First-principles data

β-Si<sub>3</sub>N<sub>4</sub>(0001) with surface densities of 6.0 nm⁻² for NH<sub>2</sub> and 6.0 nm⁻² for NH, band of the rock of CH3 bonded to N (the 2nd highest in wavenumber of 4 such; one mode per cell) at the reacting site after the step N-H* + SiMe3(NMe2) → N-SiMe2(NMe2)* + CH4, 1.5 nm² cell by GGA-PBEsol (remark: not checked against measurements; the product may have lower forms; rough, from few k-points) => IR band intensity per simulation cell (sum over both field directions parallel to the surface) 1.6 km/mol
bare Si(001) slab with the (2×1) reconstruction, band of the bend of SiH bonded to two Si and Sn (the higher in wavenumber of 2 such; one mode per cell) at the reacting site after the step SiH4(g) → SiH3* + H* (at the two atoms of one dimer (bare Si and bare Sn)), 2.4 nm² cell by GGA-PBEsol (remark: not checked against measurements; the product may have lower forms) => out-of-plane IR intensity per cell 0.0 km/mol
Q³ α-cristobalite SiO<sub>2</sub>(101) surface (4.9 SiOH nm⁻²), band of the bend of OH bonded to Si (mixed with the motion of the slab's own bonds; Si-O stretch of OH bonded to Si; the higher in wavenumber of 2 such; 5 modes per cell) at the reacting site before the step O-H* + Si(nPr)(OMe)3 → O-Si(nPr)(OMe)2* + MeOH, 1.6 nm² cell by r²SCAN+rVV10 (remark: not checked against measurements) => out-of-plane IR intensity per cell 170 km/mol
hydroxyl-covered (0001) face of alpha-Al<sub>2</sub>O<sub>3</sub> with 15.3 bridged OH groups/nm², band of the twist of SiH2 bonded to Cl and O (mixed with the bend of OH bonded to two Al; one mode per cell) at the reacting site after the step O-H* + SiH2Cl2 → O-SiH2Cl* + HCl, 1.4 nm² cell by GGA-PBEsol (remark: not checked against measurements; the product may have lower forms) => out-of-plane IR intensity per cell 0.9 km/mol